Calculations on Al6Cd4O12Te (I-43m, No. 217) (temperature: 300) with Boltzmann equation in the hybrid HSE06 yield a HSE06-BTE average phonon linewidth normalized by frequency at room temperature of 1.21 %. Calculations on LaRh6Si4 (P-6m2, No. 187) with DFT (PBEsol) yield a ρ(300 K) for 8 nm × 8 nm wire of 35.8 μΩ-cm. Calculations on B4Co5Mg2 (Fmmm, No. 69) with DFT (PBEsol) yield an average linear CTE at room temperature from full quasi-harmonic PBEsol calculations of 7.7 ppm/K and a degree of cancellation of the positive part of the thermal expansion by negative-γ phonon modes at room temperature with the PBEsol functional of 1 %. Calculations on AlN2OTi4 (P6_3/mmc, No. 194) with r2SCAN meta-GGA yield a formation energy of -1.8 eV atom⁻¹. Calculations on beta-HgS (F-43m) with HSE06 hybrid DFT yield a net spin moment of 0.0 μB per atom. Calculations on MgS2Zn (Pmn2_1, No. 31) with r2SCAN meta-GGA yield a net spin moment of 0.0 μB per atom. With r2SCAN meta-GGA, we obtain for N6Y8Zr (R-3, No. 148) a mean atomic volume of 18 Å3/atom. With r2SCAN+rVV10, we obtain for InSb2Te4 (R-3m) a ⟨ε2^inter⟩ (λ = 800–2500 nm) of 31.6, a mean absorption cross section per unit volume of a small sphere in water at wavelengths from 700 to 1350 nm of 2.58 μm² per μm³ and a mean absorption cross section per unit volume of a small sphere in water at wavelengths from 400 to 700 nm of 8.1 μm² per μm³. With AMSET without the carriers' screening of phonons (r2SCAN's bands fitted to HSE06's, with spin-orbit coupling), we obtain for CdGeIn2N4 (I-42m, No. 121) a Fröhlich scattering fraction for holes in the impurity-free crystal at 600 K of 90 %, an AMSET peak σS² along the most favorable axis divided by σS² along the least favorable axis at equal p-type doping and 600 K of 1.3, a maximum p-type power factor along the best axis at 600 K from AMSET of 22.0 μW/(cm K²), an electrical conductivity σ computed with AMSET for 10¹⁹ cm⁻³ hole doping at 600 K of 13 S/cm and an AMSET-calculated mobility at 600 K for a hole concentration of 10¹⁹ cm⁻³ of 8 cm²/Vs. With r2SCAN meta-GGA, we obtain for the (101) surface of SrNb2O6 (strontium metaniobate) (Pnma, No. 62) a surface formation energy of 0.9 J m-2. Calculations on GaNTa3 (Cmcm, No. 63) with r2SCAN meta-GGA yield a net spin moment of 0.0 μB per atom. With r2SCAN meta-GGA, we obtain for alpha-molybdenum monoboride a r2SCAN resistivity of a square wire of width 8 nm at room temperature of 23.7 μΩ-cm. Calculations on Ta4Fe4Si7 (I4/mmm) with r2SCAN meta-GGA yield a maximum atomic magnetic moment μ_max of 1.58 μ_B, a magnetisation μ0M of 0.00 T, a modulus of the electron spin polarization P(EF) of 0.00 % and an energy by which FM order is favored over the best competing order of -25 meV per magnetic atom. Calculations on Cu2CdGeTe3Se (Cm) with HSE06 hybrid DFT yield a theoretical band gap of 0.6 eV. Calculations on Ag2GaAlTe4 (I-4) with HSE06+D3 yield a formation energy of -0.3 eV atom⁻¹. Calculations on BLiMgN2 (I-4m2, No. 119) with r2SCAN meta-GGA yield a Debye-averaged speed of sound of 4.07 km s⁻¹, a maximum sound velocity over all directions of 9.98 km s⁻¹, a minimum sound velocity over all directions of 2.43 km s⁻¹, a characteristic acoustic impedance of the polycrystalline material of 15.1 MRayl and a Cahill minimum thermal conductivity κ_min at room temperature of 1.24 W/(m·K). Calculations on C5HfNb5 (C2/m, No. 12) with r2SCAN meta-GGA yield a ⟨ε2^inter⟩ (λ = 800–2500 nm) of 32.5, a mean absorption cross section per unit volume of a small sphere in water at wavelengths from 700 to 1350 nm of 5.2 μm² per μm³ and a mean absorption cross section per unit volume of a small sphere in water at wavelengths from 400 to 700 nm of 13.2 μm² per μm³. With r2SCAN meta-GGA, we obtain for AuBi2Tb (P4/nmm, No. 129) a shear modulus of elasticity of 21 GPa and an elastic modulus of 57 GPa. With r2SCAN+rVV10, we obtain for CaAuBi (P63mc) a net spin moment of 0.0 μB per atom. With HSE06 hybrid DFT, we obtain for Nd2Si2O7 (neodymium disilicate) (C2/m, No. 12) (remark: 4f levels left out) a theoretical direct band gap of 6.24 eV. With r2SCAN+rVV10, we obtain for SbSe7Sn4 (P-3m1, No. 164) a shear modulus of elasticity of 12 GPa and an elastic modulus of 33 GPa. With DD-r2SCANH, we obtain for Ca5N6Si2 (C2/c, No. 15) a theoretical band gap of 4.0 eV. With r2SCAN meta-GGA, we obtain for the (101) surface of S2TeZn3 (Cc, No. 9) a surface formation energy of 0.4 J m-2. Calculations on Cd4MgS5 (I-4, No. 82) with PBEsol, with the gap widened to HSE06's yield a high-frequency dielectric constant with the band gap corrected to the HSE06 value of 4.9 and a total (electronic + ionic) dielectric constant with the gap shifted to that of HSE06 of 8.2.